Calculated properties

crystal & symmetry & case & functional & remark & result \\
\hline
zircon-type HfSiO$_4$ & - & copper atom occupying a silicon lattice site (CuSi), chemical potentials referenced to the elemental phases & rev-vdW-DF2 with HSE06 band edges & not checked against measurements & formation energy for E$_F$ in the middle of the band gap 8.10 eV; most stable charge state with the Fermi level at midgap -2 e \\
luzonite Ga$_3$AlAs$_4$ & - & palladium atom occupying an aluminum lattice site (PdAl), ordered structure, atoms exchanged with the bulk elements & rev-vdW-DF2 with HSE06 band edges & not checked against measurements & formation energy for E$_F$ in the middle of the band gap 2.23 eV; most stable charge state with the Fermi level at midgap 0.00 e \\
rutile GeO$_2$ & P4$_2$/mnm, No. 136 & bismuth atom occupying a germanium lattice site (BiGe), chemical potentials referenced to the elemental phases & HSE06 & not checked against measurements & formation energy for E$_F$ in the middle of the band gap 4.27 eV; most stable charge state with the Fermi level at midgap 1 e; formation energy (charge +1, Fermi level at VBM) 2.38 eV; formation energy (charge 0, Fermi level at VBM) 5.19 eV; formation energy (charge -1, Fermi level at VBM) 8.15 eV \\
cubic Al1 Ga3 P4 & P$\bar{4}$3m, No. 215 & gadolinium atom occupying a gallium lattice site (GdGa), ordered structure, atoms exchanged with the bulk elements & HSE06 & the guest's 4f shell is frozen; not checked against measurements & formation energy for E$_F$ in the middle of the band gap -0.01 eV; most stable charge state with the Fermi level at midgap 0.00 e; formation energy (charge 0, Fermi level at VBM) -0.01 eV \\